formula  case  functional  remark  result
nitrogen vacancy near the Al2O3/Al0.25Ga0.75N(0001) interface  depth 1.5 Å in the Al0.25Ga0.75N, Ga-polar (0001) face against Al2O3, interface 1  TASK  one site in one model; a metastable level in HSE06; the defect moves or rebonds away from this site; includes a wider rearrangement of the stack; a lower state of another sort isn't counted; an unsure charge correction; the same calculation in HSE06 missed its lab check  thermodynamic charge-state transition energy (+3/+2) from the valence band top of Al0.25Ga0.75N 1.76 eV
Ga DB (N_3 back-bonds) with added F, Si3N4 on polar Al0.25Ga0.75N, near-interface  site in Al0.25Ga0.75N, distance to interface 1 = 0.6 Å, Al0.25Ga0.75N(0001) metal face next to Si3N4  TASK  one site in one model; a metastable level in HSE06; the glass itself may hold the carrier; a lower structure may be missing; the passivant also bonds to other atoms; the carrier is trapped on other atoms nearby; the same calculation in HSE06 missed its lab check  thermodynamic charge-state transition energy (+1/0) from the valence band top of Al0.25Ga0.75N 0.46 eV
H_i near the SiO2/Al0.25Ga0.75N interface, both polar faces of Al0.25Ga0.75N  1.5 Å into a-SiO2 from interface 1, where SiO2 meets the metal-polar (0001) face of Al0.25Ga0.75N, +1 charge: 1 O neighbour(s), -1 charge: 1 Ga neighbour(s)  r²SCAN  one site in one model; the same calculation in HSE06 missed its lab check  thermodynamic charge-state transition energy (+1/-1) from the valence band top of Al0.25Ga0.75N 1.90 eV